Calculated properties

Within HSE06, La2Nb25C27 (I4/mmm) (middle pair) (remark: doubtful: it includes the strain energy of another functional's geometry) is found to have an energy of the pair relative to the two isolated defects of 0.763 eV. Within PET-OMat-S (machine-learned potential), Al10 Ga13 N25 Pb2 (P1) (middle pair) is found to have an energy of the pair relative to the two isolated defects of 0.661 eV. Within r²SCAN, LaY5Ta2O14 (P1) (close pair) (remark: doubtful: the reference from which the result counts may be unsound) is found to have an energy of the pair relative to the two isolated defects of 0.630 eV. Within LDA, P2 S15 Se13 Sn12 Ti3 (Cm) (two widely spaced dopants) (remark: doubtful: it includes the strain energy of another functional's geometry) is found to have an energy of the pair relative to the two isolated defects of 0.019 eV. N1 Na6 Np2 O7 (P1) (two widely spaced dopants) was studied in MACE-MPA-0+D3(BJ) (machine-learned potential), where its energy of the pair relative to the two isolated defects equals -0.150 eV. Al16 Pd7 W1 (P4/mmm) (two widely spaced dopants) was studied in EAM (force field), where its energy of the pair relative to the two isolated defects equals -0.227 eV. Within HSEsol, Al2 O11 P1 Sc6 (P1) (middle pair) (remark: doubtful: it includes the strain energy of another functional's geometry) is found to have an energy of the pair relative to the two isolated defects of -3.425 eV. Within LDA, Au1 C8 Si7 (Cm) (two widely spaced dopants) (remark: doubtful: it includes the strain energy of another functional's geometry) is found to have an energy of the pair relative to the two isolated defects of -1.957 eV. Within PBEsol, B1 Ge5 N8 (P1) (close dopant pair) (remark: doubtful: the reference from which the result counts may be unsound) is found to have an energy of the pair relative to the two isolated defects of 0.082 eV. Within PBEsol, Zn2Si33C35 (P1) (close pair) is found to have an energy of the pair relative to the two isolated defects of -0.572 eV. Within PBEsol, Ag6 Bi1 La6 Sb5 (Cmc21) (two widely spaced dopants) is found to have an energy of the pair relative to the two isolated defects of -0.016 eV. Within HSE06, Ca5H5BrCl9 (P1) (middle pair) (remark: doubtful: it includes the strain energy of another functional's geometry) is found to have an energy of the pair relative to the two isolated defects of -0.001 eV.